Computed values

When the manganese iron aluminum arsenide MnFeAlAs [P2$_{1}$] (uniaxially strained by +1% along [100]) is calculated with DFT (PBEsol), the net moment is 0.78 μB per atom.
We ran DFT (PBE) on the indium copper oxide InCu$_{7}$O$_{4}$ [C2/m] (uniaxially strained by -0.5% along [001]) and found that its mean electron mass is 0.22 electron masses.
When RuRhCo$_{2}$ intermetallic [P3m1] is calculated with rSCAN, the density of states within about 0.2 eV of the Fermi level is 0.996 states/eV per atom, the mean Fermi velocity is 3.633 10⁵ m/s, the spin polarisation near the Fermi level is -19.08 % and the largest spin moment on one atom is 1.924 μB.
We ran DFT (PBE) on TiNb$_{2}$CN$_{2}$ [I4mm] (uniaxially strained by -1.6% along [001]) and found that its volume is 10.5 Å³ per atom.
When ordered Al$_{0.2}$Ga$_{0.8}$As [R3m] is calculated with GFN1-xTB (tight binding), the volume is 23.6 Å³ per atom.
We ran DFT-LDA on NbWS$_{2}$Se$_{2}$ [Cm] and found that its density of states within about 0.2 eV of the Fermi level is 0.504 states/eV per atom.
When Cu$_{2}$AuIn$_{2}$ intermetallic [P3m1] (-2% (10-10) biaxial strain) is calculated with r2SCAN meta-GGA, the density of states within about 0.2 eV of the Fermi level is 0.244 states/eV per atom.
When M'-YTaO4 [P2/c] (-1% uniaxial strain along [001]) is calculated with DFT (PBEsol), the longest distance from Y to its first shell of neighbours is 2.505 Å and the mean transverse strain is 0.323 %.